First-principles data

Calculations on beta-GaS (-1.5% uniaxial strain parallel to [1-100]) with HSE06@PBE yield a calculated VBM–CBM gap of 2.2 eV. As measured, unstrained GaS (P63/mmc) has a band gap of 2.53 eV.
With PBEsol, we obtain for AlGaInO<sub>6</sub>Sc [R3] (-1% uniaxial strain parallel to [0001]) a volume per atom of 11 A^3/atom.
With PBE+D3, we obtain for AsGaInN [R3m] a DOS near E<sub>F</sub> (about ±0.2 eV) of 0.325 states/eV per atom.
With vdW-DF-cx, we obtain for Mg5Zn3SSe7 [R3m] a volume per atom of 25 A^3/atom.
With LDA, we obtain for PbSe<sub>2</sub>Ta [P-6m2] ([11-20] axis strained by -3%, remaining dimensions unchanged) (remark: doubtful) an elastic strain energy of 10.10 meV per atom.
Calculations on HfMoTi2O8 [Cmm2] with SCAN yield a magnetization M of 0.2 μB per atom.
Calculations on Br<sub>4</sub>FeNi [C2/m] (in the FeNiCl<sub>4</sub> lattice) with rev-vdW-DF2 yield a magnetization M of 1.0 μB per atom.
With SCAN, we obtain for Au<sub>3</sub>Mg [Pm-3m] a stiffness matrix element C44 of 28.12 GPa, a Poisson's ratio from the Hill-averaged bulk and shear moduli of 0.419, an aggregate compressional wave velocity V<sub>P</sub> of 3.309 km/s, a transverse sound velocity v<sub>t</sub> of the polycrystalline aggregate of 1.232 km/s and a Debye characteristic temperature from elastic data of 162.8 K.
With LDA, we obtain for Sc<sub>2</sub>SeTe<sub>2</sub> [R-3m] a frequency of the lowest Γ-point optical mode (negative values denote imaginary frequencies) of 60.18 cm-1.
With r2SCAN+D3(BJ), we obtain for BRbSe<sub>3</sub> [P2<sub>1</sub>/c] ((100)-plane biaxial strain: +1.6%, cell clamped out of plane) a hole eff. mass (directional harmonic avg.) of 1.354 mₑ.
Calculations on Cu<sub>2</sub>GaInO<sub>4</sub> [P2/m] (-3% uniaxial strain parallel to [100]) with LDA yield an elastic strain energy of 6.233 meV per atom and a uniaxial stress σ (positive in tension) of -5.372 GPa.
With SCAN, we obtain for CuInO<sub>2</sub> [P4mm] a DOS near E<sub>F</sub> (about ±0.2 eV) of 0.351 states/eV per atom and an average band velocity magnitude at E<sub>F</sub> of 5.076 10⁵ m/s.
With LDA, we obtain for ordered Hf<sub>0.375</sub>Ti<sub>0.625</sub>Si [Pmm2] an E<sub>f</sub> of -0.6 eV/atom.
With rev-vdW-DF2, we obtain for Al<sub>6</sub>NbTi [C2/m] ((100) in-plane biaxial strain of +1%) a volume per atom of 16 A^3/atom.
With PBE, we obtain for AuCl<sub>6</sub>Tl<sub>2</sub>Y [Fm-3m] a hole eff. mass (directional harmonic avg.) of 0.852 mₑ.
Calculations on CoNiRu<sub>2</sub>Si<sub>8</sub> [R3m] with r2SCAN yield a DOS near E<sub>F</sub> (about ±0.4 eV) of 0.322 states/eV per atom.
With LAK, we obtain for Hg<sub>6</sub>SeTe<sub>5</sub> [P3m1] a calculated VBM–CBM gap of 0.0 eV.
With HSE06@PBE, we obtain for ordered Mg<sub>0.5</sub>Hg<sub>0.5</sub>I<sub>2</sub> [P-4m2] ((001) in-plane biaxial strain of -1.5%) a calculated direct gap E<sub>g</sub>,dir of 2.723 eV.
With LDA, we obtain for Al<sub>6</sub>Ni<sub>5</sub>Pd [C2/m] ((010)-plane biaxial strain: +1.5%, cell clamped out of plane) a calculated VBM–CBM gap of 0.0 eV.
Calculations on CdPdSi [Fmmm] (at 3 GPa) with PBEsol yield a largest Pd–ligand distance in the first coordination shell of 2.732 Å and a dilatation ΔV/V of -2.273 %.
With PBEsol, we obtain for GdSi<sub>4</sub>Y [I-4m2] a DOS near E<sub>F</sub> (about ±0.2 eV) of 0.474 states/eV per atom, a spin polarization near the Fermi level of -13.20 % and a largest on-site spin moment of 6.722 Bohr magnetons.
Calculations on GaLuO<sub>3</sub> [P6<sub>3</sub>/mmc] (-2.4% uniaxial strain parallel to [1-100]) with PBE0@PBE yield a calculated direct gap E<sub>g</sub>,dir of 5.573 eV.
Calculations on Cr<sub>2</sub>HgS<sub>4</sub> [Fd-3m] (-1% uniaxial strain parallel to [110]) with PET-OMat-S (machine-learned potential) yield an elastic strain energy of 0.481 meV per atom and a uniaxial stress σ (positive in tension) of -0.891 GPa.
Calculations on NbP [I4<sub>1</sub>md] ((001) in-plane biaxial strain of -2%) with PBE yield an elastic strain energy of 15.20 meV per atom and an average in-plane stress (tensile positive) of -7.358 GPa.